Calculations on CoPt12Li3 (space group P4/mmm) with GGA-PBEsol yield an E<sub>form</sub> of -0.31 eV atom⁻¹.
Calculations on C1 Hf1 N3 Zr3 (space group P4/mmm, #123) with PET-OMat-S (machine-learned potential) (remark: without LO-TO splitting) yield a highest Γ-point phonon frequency of 548 cm-1.
Calculations on ZrTiPd2Si2 (space group R3m) (+1.6% biaxial strain in the (11-20) plane) with r2SCAN+rVV10 yield a calculated electronic band gap of 0.69 eV.
With GGA-PBEsol, we obtain for Si1 Ti2 (space group I4/mcm, #140) a bulk modulus B<sub>0</sub> of 149 GPa.
With CAM-B3LYP, we obtain for ordered Ga<sub>2.5</sub>Al<sub>0.5</sub>BN<sub>4</sub> (space group P3m1, #156) (pressurized to 3 GPa) a calculated electronic band gap of 7.29 eV.
With WC, we obtain for Ag1 In2 Ni3 Zr2 (space group P-4m2, #115) an atomic volume of 16.2 Å3/atom.
With DFT-LDA, we obtain for Pb4Sn3S6Se (space group Cm) (remark: doubtful: it includes the strain energy of another functional's geometry) an E<sub>form</sub> of -0.67 eV atom⁻¹.
Calculations on Hf1 In1 V2 (space group P4/mmm, #123) with r²SCAN (remark: not the ground state; doubtful) yield a density of states within about 0.2 eV of the Fermi energy of 1.321 states/eV per atom, an average Fermi velocity of 2.078 10⁵ m/s, a single-crystal elastic constant C11 of 148.8 GPa, a single-crystal elastic constant C12 of 158.0 GPa, a single-crystal elastic constant C13 of 119.1 GPa and a single-crystal elastic constant C33 of 152.6 GPa.
With MS2, we obtain for P6 Sr1 (space group Pm-3m, #221) a density of states within about 0.2 eV of the Fermi energy of 0.366 states/eV per atom.
Calculations on GaB2P3 (space group Imm2) with HSE yield an E<sub>form</sub> of -0.33 eV atom⁻¹.
Calculations on Mn6ZnSn (space group Pm) with HSE (remark: doubtful: it includes the strain energy of another functional's geometry) yield an E<sub>form</sub> of 0.50 eV atom⁻¹.
With r²SCAN, we obtain for tantalum disilicide (space group Pnma, #62) an E<sub>form</sub> of -0.36 eV atom⁻¹. In experiments on TaSi2 (P6222), the formation enthalpy is -119.2 kJ/mol (298 K).
Calculations on VHfTaO6 (space group P42nm) with HSE yield a calculated electronic band gap of 2.90 eV.
Calculations on Pt4Te3Se5 (space group Pm) with r²SCAN yield an E<sub>form</sub> of -0.36 eV atom⁻¹.
With r²SCAN, we obtain for Zr5MoSi4 (space group P4/m) an atomic volume of 17.9 Å3/atom.
With HSE06+D3(BJ), we obtain for Bi1 S4 Ta1 (space group P2/m, #10) a polycrystalline shear modulus in the Voigt-Reuss-Hill approximation of 32.45 GPa, a Young's modulus E in the Hill approximation of 78.25 GPa and a Poisson's ratio ν<sub>H</sub> in the Hill approximation of 0.206.
Calculations on Ag3Hg (space group Pm-3m) with GGA-PBEsol yield a unit cell dimension a of 4.132 Å, a crystallographic density D<sub>x</sub> of 12.34 g/cm^3 and an average nearest-neighbor distance ⟨d<sub>NN</sub>⟩ of 2.922 Å. When Ag3Hg (luanheite) is measured, the density is 12.57 g/cm³ (from X-ray cell).
Calculations on C7H5BrO2 (space group P21) with rVV10 yield an atomic volume of 10.8 Å3/atom.
Calculations on F6 In2 V1 (space group C2/m, #12) (opposite spins on successive (110) layers) with r²SCAN yield a net spin moment of 0.00 Bohr magnetons per atom.
Calculations on orthorhombic iron(II) disulfide (+2.4% axial strain in the [010] direction) with r²SCAN yield a hole effective mass (harmonic mean over directions) of 0.879 m₀, an elastic strain energy of 9.077 meV/atom and a uniaxial normal stress (compression negative) of 8.914 GPa.
With HISS, we obtain for ordered ScCo<sub>2</sub>Sn<sub>0.5</sub>Ge<sub>0.5</sub> (space group P4/nmm, #129) a net spin moment of 0.78 Bohr magnetons per atom.
With GGA-PBEsol, we obtain for ordered LuW<sub>0.5</sub>Mo<sub>0.5</sub> (space group P4mm, #99) ((100)-plane biaxial strain: -2%) an atomic volume of 20.1 Å3/atom.
With DFT-LDA, we obtain for ordered Mg<sub>0.5</sub>Hg<sub>0.5</sub>S (space group P3m1, #156) a lowest q = 0 optical phonon frequency ν<sub>opt</sub> (minus sign if imaginary) of 37.89 cm-1.
Calculations on Mo2WGa3O12 (space group C2/m) with SevenNet-l3i5 (machine-learned potential) yield a lowest q = 0 optical phonon frequency ν<sub>opt</sub> (minus sign if imaginary) of -83.51 cm-1.